First-principles data

crystal  space group  functional  remark  enthalpy of formation [eV atom⁻¹]
Al4Li3SiSr2  P-4m2, #115  HSE06  doubtful: it includes the strain energy of another functional's geometry  -0.14
C4TiV4  I4/m, #87  revTPSS  doubtful: it includes the strain energy of another functional's geometry  -0.69